HSE06 on r2SCAN geometries run on amorphous In-Ga-Zn oxide (In:Ga:Zn = 1:3:2), O atom (bonded to 1 In, 1 Ga and 1 Zn; 3.08 Å from the defect) at an O vacancy holding two H (charge +2; as one H on metal and a hydroxyl; the missing O was bonded to 2 Ga and 1 Zn; nearest metals Ga at 1.9 Å, Ga at 2.0 Å, Zn at 2.9 Å, Ga at 3.3 Å and Ga at 3.3 Å) (remark: such values missed their lab check; a learned potential made the glass) finished: ¹⁷O C_Q = 5.30 MHz
rev-vdW-DF2 run on CN(ads) layer on ZrSi2(021) (Si-term., c < a < b), 0.92 nm² cell (remark: lies above a mixture of thinner and denser layers in rev-vdW-DF2) finished: φ (coverage 4.4 nm⁻²) = 5.49 eV, average Bader charge per adsorbate at a coverage of 4.4 nm⁻² = -1.29 e, φ (coverage 6.6 nm⁻²) = 5.69 eV, average Bader charge per adsorbate at a coverage of 6.6 nm⁻² = -1.16 e
PBE0-D3(BJ)//ωB97X-D3(BJ) run on gas-phase reaction Hf(CH3O)(MeCp)2(CH3) + Si(NH2)4 → Hf(NHSi(NH2)3)(CH3O)(MeCp)2 + CH4, second reactant: a molecular model of an amino group; surface modeled: silicon nitride (remark: not checked against measurements) finished: heat of reaction ΔH at 298 K = -99.8 kJ mol⁻¹
HISS run on interstitial molecular H2 in amorphous In-Ga-Zn-O with In:Ga:Zn of 3:1:1, mean over sites beside voids, Fermi level at the conduction band minimum, against H2 gas (remark: a learned potential made the glass; not checked against measurements) finished: defect formation energy for undissociated H2 at charge 0 = 0.16 eV
r2SCAN on r2SCAN+rVV10 geometries run on hydroxylated m-HfO2(-111) with terminal and bridging OH coverages of 2.3 and 2.3 nm⁻², surface Hf atom (bonded to 6 O, and to Cl of the adsorbate; 1.6 Å below the adsorbate-free surface's top heavy atom) beside the adsorbed product of the step O-H* + HfCp2Cl2 → O-Hf(C5H5)2Cl* + HCl, coverage 0.76 per nm² (remark: the product may have lower forms) finished: Q_Bader of Hf (ground state) = 2.66 e, Bader charge on Hf in the core-hole state, including the charge of the hole = 2.79 e
r2SCAN+rVV10 run on wurtzite-structure GaN with 8.33% of its cation sites occupied by Y, stress-free, one quasi-random Ga44Y4N48 cell, uniform polarization reversal through the layered hexagonal structure finished: transition-state cell volume normalized per cation site = 23.07 Å^3, ratio of lattice constants c/a at the transition state = 1.400, theoretical E_g (at the transition state) = 1.77 eV
r²SCAN run on amorphous 4:1:1 indium-gallium-zinc oxide, metal with a share of the trapped electrons at an O vacancy holding one H (charge -1; with two electrons trapped on metals) (remark: such values missed their lab check, which had only other elements; a learned potential made the glass; most sites may ionize in a larger cell; some sites aren't minima in HSE06; some sites include a lasting rearrangement of the glass; most sites are probably less stable than at charge +1) finished: mean abs(C_Q) of ¹¹⁵In over 13 sites where the atom is In = 214 MHz, min abs(C_Q) for ¹¹⁵In over 13 sites where that atom is In = 109 MHz, magnitude of the ¹¹⁵In NQCC C_Q, highest of 13 In-occupied sites = 338 MHz, SD (1σ) of abs(C_Q) for ¹¹⁵In over 13 In sites = 73 MHz, mean absolute ¹¹⁵In NQCC (C_Q) for the 3 sites with 3 O in the first coordination shell = 194 MHz, mean absolute ¹¹⁵In NQCC (C_Q) for the 6 sites with 4 O in the first coordination shell = 254 MHz
ωB97M-V//ωB97X-D3(BJ) run on gas-phase silylation Si(CH3)3(N(CH3)2) + Si2H6 → CH3Si(CH3)2SiH3 + SiH3N(CH3)2 (remark: not checked against measurements) finished: enthalpic barrier at 298 K from infinitely separated reactants along the singlet reaction path = 170.6 kJ mol⁻¹
r2SCAN on r2SCAN+rVV10 geometries run on (101) surface of α-cristobalite SiO2 with a single-silanol density of 4.9 nm⁻², surface O atom (bonded to H, and to Al of the adsorbate; accepting an H bond from O; 1.1 Å above the adsorbate-free surface's top heavy atom) beside reacted AlCl (turned into AlClHO (with OH from the slab, on O and Si)), coverage 0.61 per nm² (remark: other products may be lower) finished: Q_Bader of O (ground state) = -1.46 e, Bader charge on O in the core-hole state, including the charge of the hole = -0.85 e
r²SCAN run on substitutional nitrogen impurity (N_O) in amorphous InGaZnO4, at an O site originally bonded to Ga at 1.82 Å, Zn at 2.01 Å, In at 2.11 Å (remark: a learned potential made the glass; not checked against measurements, and a related check on crystals missed; one site in one model) finished: reaction energy ΔE for V_O (charge 0) + ½N2 → filled site (charge -1) with E_F at the conduction band minimum (negative if favourable) = -0.06 eV, reaction energy ΔE for V_O (charge +2) + ½N2 → filled site (charge -1) with E_F at the conduction band minimum (negative if favourable) = -0.25 eV
r2SCAN-D4//ωB97X-D3(BJ) run on gas-phase dissociative electron attachment e⁻ + InMe(O2CH) → InMe + O2CH⁻ (remark: not checked against measurements) finished: thermochemical onset at 0 K = -0.26 eV
r2SCAN with spin–orbit coupling + Boltzmann transport with a constant mean free path run on BaCu2Sb2 in P4/nmm, r2SCAN structure (remark: not checked against measurements) finished: three-axis-averaged transverse orbital Δρ/ρ(0) at Bℓ = 100 T nm (ℓ the mean free path) = 2.8 %, three-axis-averaged transverse orbital Δρ/ρ(0) at Bℓ = 1000 T nm (ℓ the mean free path) = 86 %, orbital Δρ/ρ (B ∥ I, three-axis average, Bℓ = 100 T nm) = 0.44 %, orbital Δρ/ρ (B ∥ I, three-axis average, Bℓ = 1000 T nm) = 7.6 %
transition-state theory on optB88-vdW//r2SCAN+rVV10 run on native copper oxide modeled as Cu2O(100) with 5.6 bridging OH nm⁻², reaction C4H9S* → C4H8 + SH* at a full inhibitor layer of butanethiol (bound by BuSH + OH* → C4H9S* + H2O; 5.6 per nm²), 1.43 nm² cell (remark: r2SCAN+rVV10 missed its lab check on layers' densities and losses) finished: log10 of the site-normalized net reaction rate in s⁻¹ at 150 °C, with competing channels neglected = -15.3, log10 of the site-normalized net reaction rate in s⁻¹ at 250 °C, with competing channels neglected = -9.9, log10 of the site-normalized net reaction rate in s⁻¹ at 350 °C, with competing channels neglected = -6.2, log10 of the site-normalized net reaction rate in s⁻¹ at 450 °C, with competing channels neglected = -3.5
HSE06 + one-dimensional multiphonon theory run on wurtzite GaN in P63mc, Li on Ga's site next to a vacancy of N, net spin 0 μB at charge +1 and 1 μB at charge 0 (remark: one charge is never the lowest (negative U); such values missed their lab check badly, and real capture can be far faster) finished: electron trapping cross-section at room temperature, direct multiphonon mechanism, trap charge +1 before capture = 1.3e-14 cm², electron trapping cross-section at 150 K, direct multiphonon mechanism, trap charge +1 before capture = 5.1e-15 cm², electron trapping cross-section at 450 K, direct multiphonon mechanism, trap charge +1 before capture = 2.4e-14 cm², electron capture coefficient C_n at room temperature by direct multiphonon capture, initial charge state +1 = 3.3e-07 cm³/s, E_a of the electron capture cross section around 300 K, defect initially in charge state +1 = 0.04 eV, direct multiphonon-emission cross section for valence-band hole capture at room temperature, q = 0 = 4.4e-16 cm²
ωB97X-D3(BJ) run on the transition state of the gas-phase ligand exchange RhCl(CO)2 + AlH3 → RhH(CO)2 + AlH2Cl, singlet path, step 2 of 2 finished: r(Rh–Cl) of the scissile bond = 2.59 Å, Mayer bond order (MBO) of the Rh–Cl bond cleaved during the reaction = 0.33, r(Al–H) of the scissile bond = 1.82 Å, Mayer bond order (MBO) of the Al–H bond cleaved during the reaction = 0.40, Rh-H internuclear distance for the bond formed in going from reactants to products = 1.69 Å, Mayer bond order (MBO) of the Rh–H bond created during the reaction = 0.47
r2SCAN+rVV10 run on wurtzite ZnO with 50% Mg on the cation sublattice, the Mg atoms filling neighboring basal planes in turn, stress-free, Zn24Mg24O48 cell finished: average Bader charge of Mg = 1.73 e, average Bader charge of Zn = 1.28 e, average Bader charge of O = -1.51 e
PW6B95-D3(BJ)//ωB97X-D3(BJ) run on gas-phase pre-insertion complex of RuCl2(CO)3 and SiH2 leading to Ru(SiH2Cl)Cl(CO)3, singlet (remark: not checked against measurements) finished: 298 K enthalpy referenced to the isolated reactants = -228.6 kJ mol⁻¹
rev-vdW-DF2 run on H elimination from adsorbed cyclo[CH2CH2CH2CHCH] to adsorbed cyclo[CH2CH2CHCHCH] plus adsorbed H on the Si-terminated TaSi2(10-12) surface (remark: this method missed its lab check) finished: energy barrier for the surface reaction from the adsorbed initial state = 0.66 eV, saddle-point energy with respect to the gaseous reactant = -0.37 eV
LAK on r2SCAN geometries run on amorphous indium zinc oxide with an atomic In:Zn ratio of 1:5, O atom (bonded to 1 In and 3 Zn; 3.27 Å from the defect) at an O vacancy (charge 0; the missing O was bonded to 4 Zn; nearest metals Zn at 1.5 Å, Zn at 1.8 Å, Zn at 2.0 Å, Zn at 2.4 Å and Zn at 3.2 Å) (remark: such values missed their lab check; a learned potential made the glass) finished: ¹⁷O C_Q = -1.85 MHz
transition-state theory on r2SCAN+rVV10 run on clean molybdenum (110) surface, 3-hexyne adsorbed, 1.12 nm² cell finished: Arrhenius activation energy of molecular desorption at 250 °C = 4.51 eV, log10 of the desorption prefactor of the molecularly adsorbed species in s⁻¹ at 250 °C = 18.9, log10(k_des/s⁻¹) for molecular desorption at 150 °C = -34.8, log10(k_des/s⁻¹) for molecular desorption at 250 °C = -24.5, log10(k_des/s⁻¹) for molecular desorption at 350 °C = -17.6, log10(k_des/s⁻¹) for molecular desorption at 450 °C = -12.6
r2SCAN+rVV10 run on tetragonal (P42/nmc) Hf0.5Zr0.5O2 with Eu on 6.25% of the cation sites and compensating vacancies on 1.56% of the O sites, stress-free, one quasi-random Hf15Zr15Eu2O63 cell finished: average Bader charge of Eu = 2.23 e, average Bader charge of Hf = 2.73 e, average Bader charge of Zr = 2.69 e, average Bader charge of O = -1.36 e
scalar-relativistic PBE0 run on Sb + Au system (two neutral atoms in free space), lowest electronic state found, relative to the separate atoms (remark: not checked against measurements) finished: V(r = 0.4 Å) = 8687.5 eV, V(r = 0.45 Å) = 6059.0 eV, V(r = 0.5 Å) = 4377.1 eV, V(r = 0.6 Å) = 2452.4 eV, V(r = 0.7 Å) = 1417.3 eV, V(r = 0.8 Å) = 842.5 eV
transition-state theory with Eckart tunneling on PW6B95-D3(BJ)//ωB97X-D3(BJ) run on gas-phase abstraction Nb((CH3)3CN)(N(CH3)2)3 + H → Nb((CH3)3CN)(CH3NCH2)(N(CH3)2)2 + H2 (remark: not checked against measurements) finished: log10(k_∞/cm³ molecule⁻¹ s⁻¹) at 100 °C = -11.0, log10(k_∞/cm³ molecule⁻¹ s⁻¹) at 200 °C = -10.8, log10(k_∞/cm³ molecule⁻¹ s⁻¹) at 300 °C = -10.7, log10(k_∞/cm³ molecule⁻¹ s⁻¹) at 400 °C = -10.6
ωB97M-V/C-PCM//B3LYP-D4 run on the aqueous cleavage of the Si-Si bond of Si(OH)2-Si on an edge of a ten-atom cage cut from silicon and capped with H, as on a (100) face (a cluster model of silicon) by F⁻, 3 further explicit waters, etchant at 1 mol/L, associative path (remark: this method missed its lab check) finished: Gibbs free energy of the reactant complex relative to the separated reactants at 25 °C = 9.9 kJ mol⁻¹, G(TS1) − G(separated reactants) for Si–F formation at 25 °C = 32.6 kJ mol⁻¹, Gibbs free energy at 25 °C of adduct intermediate Int1 referenced to the infinitely separated reactants = 17.0 kJ mol⁻¹, relative Gibbs energy of TS2 (Si-Si cleavage, 25 °C, separated reactants = 0) = 15.6 kJ mol⁻¹, second-intermediate free energy referenced to the free reactants (bond broken, entering group bonded to the centre, 25 °C) = -3.7 kJ mol⁻¹, free energy of the H-transfer transition state TS3 relative to the isolated reactants at 25 °C = 14.0 kJ mol⁻¹
transition-state theory on CCSD(T)//PBE0-D3(BJ) run on gas-phase reaction InEt2(hmds) + NH3 → InEt2(NH2) + SiMe3(NHSiMe3), hmds: bis(trimethylsilyl)amido (remark: not checked against measurements; the saddle lies below the separated products; the barrier from the reactants' complex may be much higher) finished: log10 of the effective first-order rate constant in s⁻¹ for 100 Pa of coreactant at 200 °C = 0.8, log10 of the effective first-order rate constant in s⁻¹ for 100 Pa of coreactant at 300 °C = 1.0, log10 of the effective first-order rate constant in s⁻¹ for 100 Pa of coreactant at 400 °C = 1.1
r²SCAN run on rock salt AlN with Yb on 25% of the cation sites, stress-free, one quasi-random Al36Yb12N48 cell (remark: the same calculation in r2SCAN+rVV10 missed its lab check) finished: relative energy with respect to the wurtzite phase = 350.4 meV per formula unit
PBE0-D3(BJ)//ωB97X-D3(BJ) run on gas-phase dissociation SnMe(OMe) → SnMe + OCH3 (remark: not checked against measurements) finished: ΔE_diss(0 K) = 3.19 eV
PBE0-D3(BJ)//ωB97X-D3(BJ) run on gas-phase ligand-exchange reaction NbF5 + Si2H6 → NbHF4 + SiH3SiH2F (remark: not checked against measurements) finished: enthalpic barrier at 298 K from infinitely separated reactants along the singlet reaction path = 71.5 kJ mol⁻¹
HSE06 (relaxed in HSE06) run on F on O's site in amorphous In2O3, at an O site originally bonded to In at 2.05 Å, In at 2.11 Å, In at 2.20 Å, In at 2.23 Å (remark: a learned potential made the glass; not checked against measurements; one site in one model) finished: reaction energy ΔE for V_O (charge 0) + ½F2 → filled site (charge +1) with E_F at the conduction band minimum (negative if favourable) = -4.74 eV, reaction energy ΔE for V_O (charge +2) + ½F2 → filled site (charge +1) with E_F at the conduction band minimum (negative if favourable) = -4.56 eV
r²SCAN run on Al solute at the CSL-matched Cu(111)‖Ru(0001) interface, one solute atom per 0.72 nm², matched at 13:12 surface cells, rotated by 16.1°, Ru strained by -2.7% and -2.7% (remark: this method missed its lab check; an idealized interface, with no sites tried inside the Ru; the conductor would break within itself first) finished: solute-induced change in the work of separation per solute atom in the Rice-Wang model, solute on the Ru side after fracture (negative = embrittling) = 0.73 eV, areal change in interface separation energy caused by the solute, solute left on the Ru surface = 0.16 J/m2
scalar-relativistic r2SCAN run on Ne + Pb system (two neutral atoms in free space), lowest electronic state found, spin-unrestricted finished: ⟨S²⟩ at 0.25 Å = 2.01, ⟨S²⟩ at 0.3 Å = 0.00, ⟨S²⟩ at 0.35 Å = 2.01, ⟨S²⟩ at 0.4 Å = 2.01, ⟨S²⟩ at 0.45 Å = 2.01, ⟨S²⟩ at 0.5 Å = 2.01
HSE06 on r2SCAN geometries run on amorphous indium zinc oxide with an atomic In:Zn ratio of 1:1, Zn atom (bonded to 4 O and 1 H; to 4 O without the defect; 1.82 Å from the defect) at interstitial H (charge -1; as H on metal; nearest metals Zn at 1.6 Å, Zn at 1.8 Å, In at 2.6 Å, In at 2.8 Å and Zn at 3.2 Å) (remark: such values missed their lab check; a learned potential made the glass; usually not the lowest form at this charge; includes a lasting rearrangement of the glass; the sign means little, as η is near 1) finished: C_Q (e²qQ/h) of ⁶⁷Zn = 14.5 MHz